First-principles data

compound & space group & method & result \\
\hline
Si$_{7}$C$_{7}$H & P$\bar{3}$m1 & HSE06 & calculated smallest direct gap 4.47 eV \\
Mg2AsCl & I-42d & HSE06+D3 & calculated band gap E$_{g}$ 2.21 eV \\